Computed values

Crystal; Symmetry; System; Method; Remark; Result
CoMo₂Ti₃; P4/mmm, No. 123; -; DFT-PBEsol; -; softest optical mode frequency at q = 0 (negative if unstable) 76.51 cm⁻¹
MgPRb; P4/nmm, No. 129; -; DFT-r2SCAN; -; computed band gap 2.1 eV
ordered Ge₂SbTe₂.₅Se₀.₅; Pm, No. 6; -; r2SCAN+rVV10; -; average volume per atom 29 A^3/atom
Al₂SiTe; I4̄2d, No. 122; (1 1 0) face, 14.7 Å thick layer; HISS; doubtful: it includes the strain energy of another functional's geometry; E_surf 0.8 J/m^2
hcp Li; P63/mmc; -; WC; -; DOS within ~0.4 eV of E_F 0.480 states/eV per atom
CHf₂Rh₆; Fm3̄m, No. 225; point defect Hᵢ×, 36-atom cell, chemical potentials of the pure elements; DFT-r2SCAN; -; E_f 0.4 eV
Al₂MgSe₄; -; point defect Cd(Al) in a sheet, 1 of 8 replaced; DFT-r2SCAN; doubtful: the moment doesn't fit the electron count, so bands are partly filled on this k-mesh; "total spin magnetic moment of the cell 0.778 μ_B; largest single-site spin moment (m_max) 0.172 μ_B"
ordered Cd₀.₅Zn₀.₅O; Cmc2₁, No. 36; (0 1 0) face, 12.6 Å thick layer; HSE12; doubtful: it includes the strain energy of another functional's geometry; E_surf 1.1 J/m^2
Al₃Ni₇; C2/m, No. 12; (0 1 0) face, 5.4 Å thick layer; DFT-HSE06; doubtful: it includes the strain energy of another functional's geometry; E_surf 2.2 J/m^2
AlO₄V; Pnc2, No. 30; point defect Vac(O)× (next to 1 Al and 1 V), 24 atoms per supercell; DFT-PBEsol; -; "total spin magnetic moment of the cell 2 μ_B; largest single-site spin moment (m_max) 0.659 μ_B"
As₃CuGe₂; Cm, No. 8; point defect Se(As) (next to 2 Cu and 2 Ge), 1 of 15 replaced; r2SCAN+SOC; -; DOS within ~0.4 eV of E_F 0.174 states/eV per atom
InGa2Sb3; Cmc21; (010) surface, 11.4 Å film; r2SCAN+D4+SOC; doubtful: it includes the strain energy of another functional's geometry; E_surf 0.5 J/m^2
InPtZr; F4̄3m, No. 216; (1 1 0) face, 11.2 Å thick layer; r2SCAN+SOC; doubtful: it includes the strain energy of another functional's geometry; E_surf 1.5 J/m^2
Cu₂SiTe₄; I4̄2m, No. 121; -; DFT-r2SCAN; -; DOS within ~0.4 eV of E_F 0.597 states/eV per atom
Mg2Si; Pnma; Sn substituting for Si, 1 in 16; AM05; -; DOS within ~0.4 eV of E_F 0.237 states/eV per atom
B1 AsIn; -; point defect S(As), 1 of 16 replaced; PET-OMAD-S (machine-learned potential); -; energy of substitution -1.1 eV
Al₈CuMoTa; Cm, No. 8; -; DFT-r2SCAN; -; "unit-cell parameter a 9.300 angstrom; b-axis length 3.699 angstrom; lattice constant c 10.11 angstrom"
Al₄Fe₂Sc; I4/mmm, No. 139; point defect Zn(Al), 1 of 16 replaced; r2SCAN+rVV10; -; "DOS within ~0.4 eV of E_F 0.527 states/eV per atom; spin polarisation of the electronic states near the Fermi level -14.16 %; total spin magnetic moment of the cell 16.92 μ_B; largest single-site spin moment (m_max) 2.385 μ_B"
Hf2RePt; Cmmm; -; DFT-PBEsol; -; average volume per atom 17 A^3/atom
Hf₂Pt₉Sc; P4/mmm, No. 123; -; HISS; -; DOS within ~0.4 eV of E_F 0.270 states/eV per atom
CoRu₃; P6₃/mmc, No. 194; (0001) face, 8.3 Å thick layer; mBEEF; -; DOS within ~0.2 eV of E_F 1.090 states/eV per atom
zinc-blende AlSb; -; point defect As(Al), 1 of 27 replaced; DFT-r2SCAN; -; "unit-cell parameter a 6.188 angstrom; average nearest-neighbor distance at the 4-coordinate dopant site 2.790 angstrom; per-atom volume change ΔV/V_0 0.506 %"
ordered Ge₀.₁₂₅Si₀.₈₇₅; Pmn2₁, No. 31; -; DFT-r2SCAN; -; "unit-cell parameter a 3.866 angstrom; b-axis length 15.46 angstrom; lattice constant c 5.462 angstrom"
InMg₂N; R3̄m, No. 166; (112̄0) face, 6.4 Å thick layer; DFT-PBEsol; -; work function 3.7 eV
AlNY₃; Cmcm, No. 63; (1 1 0) face, 10.2 Å thick layer; DFT (LDA); -; DOS within ~0.4 eV of E_F 0.845 states/eV per atom
TiNb2; I4/mmm; Hf substituting for Ti, 1 in 9; BEEF-vdW; -; energy of substitution 0.1 eV
BiPSc₂; R3m, No. 160; point defect Biᵢ×, 28-atom cell, chemical potentials of the pure elements; DFT (LDA); doubtful: it includes the strain energy of another functional's geometry; E_f 0.1 eV
Bi₂GaHf₆; P6̄2m, No. 189; -; r2SCAN+SOC; doubtful: it includes the strain energy of another functional's geometry; ΔH_f -0.3 eV atom⁻¹
Al₃Ga₂N₆Sc; P3m1, No. 156; point defect V(N)× (site 6 of 6), 36-atom cell, chemical potentials of the pure elements; SevenNet-l3i5 (machine-learned potential); -; E_f 4.2 eV
MnFe9CoPt; P4mm; neutral Fe vacancy (site 3 of 6), 24-atom cell, from the pure elements; r2SCAN+rVV10; doubtful: it includes the strain energy of another functional's geometry; E_f 2.2 eV
ordered Zr₀.₂₅Ti₀.₇₅Te₂; R3̄m, No. 166; -; rVV10; -; ΔH_f -0.7 eV atom⁻¹
Ni₂PdPt₂Ru; I4̄m2, No. 119; -; DFT-r2SCAN; doubtful; average volume per atom 13 A^3/atom